DFT results

At the r²SCAN level, substoichiometric polar Pca2_1 Hf<sub>0.5</sub>Zr<sub>0.5</sub>O<sub>2</sub> with uncompensated oxygen vacancies occupying 1.56% of the O sublattice ((111) epitaxial film, biaxial strain of +2%, alloy modelled by one Hf<sub>16</sub>Zr<sub>16</sub>O<sub>63</sub> SQS, spatially uniform switching by oxygen transit through the metal planes, via Pbcm) (remark: not checked against measurements) shows an activation barrier for ferroelectric switching of 170.3 meV per formula unit, an energy difference between the reversed and initial states at fixed dopant positions of -3.4 meV per formula unit and a half the switched polarization along c of 71.8 μC/cm2.
According to r²SCAN, wurtzite GaN with 16.7% Mg and 16.7% Si on the cation sublattice (film orientation (0001), biaxial strain 0%, one Ga<sub>32</sub>Mg<sub>8</sub>Si<sub>8</sub>N<sub>48</sub> SQS, switching path: uniform, via layered hexagonal) (remark: not checked against measurements) has an activation barrier for ferroelectric switching of 522.7 meV per formula unit, an energy difference between the reversed and initial states at fixed dopant positions of 3.0 meV per formula unit and a half the switched polarization along c of 133.9 μC/cm2.
According to r2SCAN+rVV10, wurtzite AlN with 6.25% Mg and 2.08% Mo on the cation sublattice (zero stress, one Al<sub>44</sub>Mg<sub>3</sub>MoN<sub>48</sub> SQS supercell, best unconstrained minimum-energy path found for switching 48 f.u.) (remark: not checked against measurements) has an activation barrier for ferroelectric switching of 76.8 meV per formula unit.
At the r²SCAN level, polar orthorhombic (Pca21) Hf0.5Zr0.5O2 with Be on 3.12% of the cation sites and compensating vacancies on 1.56% of the O sites ((111) film at +2% biaxial strain, one quasi-random Zr16Hf15BeO63 cell, uniform polarization reversal with oxygen crossing the cation planes, through Pbcm) (remark: not checked against measurements) shows an activation barrier for ferroelectric switching of 169.1 meV per formula unit, an energy difference between the reversed and initial states at fixed dopant positions of 2.2 meV per formula unit and a half the switched polarization along c of 76.7 μC/cm2.